GGA-PBEsol run on α-Ti (P63/mmc, #194), at a pressure of 9 GPa finished: ab-plane ρ × λ = 11.94 10⁻¹⁶ Ω m², out-of-plane (c-axis) ρλ product = 9.087 10⁻¹⁶ Ω m²